Crystal	Symmetry	Method	Result
Mg2GaAl3	R-3m	DFT-r2SCAN	minimum Ga–Al interatomic distance 2.67 Å; minimum Mg–Al interatomic distance 3.14 Å
Ca2Ni3IrSb4	P-4m2	DFT-r2SCAN	number of electrons in occupied 3d states per Ni atom 9.0; mean energy of the filled nickel 3d states measured from the Fermi level -1.98 eV; number of electrons in occupied 5d states per Ir atom 8.3; mean energy of the filled iridium 5d states measured from the Fermi level -2.85 eV; number of electrons in occupied 5s states per Sb atom 1.7; mean energy of the filled antimony 5s states measured from the Fermi level -10.14 eV
Zr5Sn3Ge	P63/mcm	DFT-r2SCAN	(ρλ)_max (worst transport axis) 33.7 ×10⁻¹⁶ Ω m²
Zr6Sn2Si	P-62m	DFT-r2SCAN	minimum Zr–Si interatomic distance 2.69 Å; minimum Zr–Sn interatomic distance 2.96 Å
monoclinic AgSc(CO3)2	#15	DFT-r2SCAN	single-crystal elastic constant C46 -4.2 GPa
monoclinic K8Pd3H8	#12	DFT-r2SCAN	formation enthalpy -0.3 eV per atom
orthorhombic La2CuAg	#26	DFT-r2SCAN	single-crystal elastic constant C11 80.0 GPa; single-crystal elastic constant C12 39.5 GPa; single-crystal elastic constant C13 35.3 GPa; single-crystal elastic constant C22 79.9 GPa; single-crystal elastic constant C23 48.3 GPa; single-crystal elastic constant C33 65.7 GPa
monoclinic PbAcO2I	#11	r2SCAN+rVV10	cell volume per atom 27 A^3/atom